formula & functional & remark & result \\
\hline
intergranular diffusion of nitrogen along the Σ5(310)[001] symmetrical tilt boundary of bcc tungsten & GGA-PBEsol & the same calculation in r2SCAN missed its lab check & interstitial N E$_{m}$ ∥ [001] 1.15 eV; interstitial N E$_{m}$ ∥ [1-30] 1.36 eV \\
N diffusion along the Σ19 (116)[1-10] symmetric tilt grain boundary in bcc Mo & r²SCAN & this method missed its lab check & interstitial N E$_{m}$ ∥ [1-10] 0.79 eV; interstitial N E$_{m}$ ∥ [33-1] 2.50 eV \\
diffusive transport of nitrogen along the Σ3[1-10](111) symmetric tilt GB in copper (fcc) & RPBE & the same calculation in r2SCAN missed its lab check & interstitial N E$_{m}$ ∥ [1-10] 0.95 eV; interstitial N E$_{m}$ ∥ [11-2] 0.95 eV \\
N diffusion along the (11-22)[1-100] symmetric tilt grain boundary in hcp Ru & GGA-PBEsol & the same calculation in r2SCAN missed its lab check & interstitial N E$_{m}$ ∥ [1-100] 1.27 eV; interstitial N E$_{m}$ ∥ [11-2-3] 1.11 eV \\